Simulation summary

Crystal & Symmetry & System & Theory & Result \\
\hline
CdAlSbS & R3m & - & AMSET without the carriers' screening of phonons (r2SCAN's bands fitted to HSE06's, with spin-orbit coupling) & n-type carrier mobility at 600 K computed with AMSET 121 cm²/Vs; (S²σ)_max (n-type, T = 600 K, AMSET) 6.0 μW/(cm K²); AMSET thermopower at n = 10¹⁹ cm⁻³ and T = 600 K -194 μV K⁻¹; peak n-type ZT at 600 K with an assumed lattice thermal conductivity 0.28; AMSET electron mobility along the second-best axis at 600 K 107 cm²/Vs; 1/τ_POP (electrons, pure crystal, 600 K) 67.7 per ps \\
Cd2As3I & C2/c, monoclinic & - & r2SCAN meta-GGA & ΔH_f -0.30 eV atom⁻¹ \\
Sr3Ga2N4 & Pnna & - & r2SCAN meta-GGA & phonon thermal conductivity κ_ph in the direction where it is highest, from the Boltzmann equation with r2SCAN at 300 K 3.14 W m⁻¹ K⁻¹ \\
Ca2ZrO4 & C2/m, monoclinic & - & DD-RSH-CAM with spin-orbit coupling & calculated VBM–CBM gap 6.37 eV \\
BeZnSn2As4 & I-4 & - & strained cells' stresses (r2SCAN) & P-wave modulus (AMSET input) 119 GPa \\
K3NO4 & Pnma & (010) surface & r2SCAN meta-GGA & specific surface energy 0.52 J/m^2 \\
Mg3WN4 & Pmn21 & - & a fit to the RPA's screening (on r2SCAN's bands) & screening wavenumber 1.33 Å⁻¹ \\
Cu3GaS4 & I-42m, tetragonal & - & r2SCAN meta-GGA & modulus of rigidity (G) 27 GPa; elastic modulus (E) 72 GPa \\
barium tetrafluoroborate & C2/m, monoclinic & - & r2SCAN meta-GGA & net spin moment 0.00 μB per atom \\
Hf3Cu4Ge2 & P-62m & - & the bands' velocities (r2SCAN, with PBEsol's spin-orbit correction) & ħω_p (r2SCAN, incl. any SOC correction) 2.37 eV \\
Er2Cu2In & P4/mbm, tetragonal & - & r2SCAN meta-GGA & atomic volume 20.3 Å³/atom \\
LiTaTeO6 & P-31c, trigonal & - & r2SCAN meta-GGA & net spin moment 0.00 μB per atom \\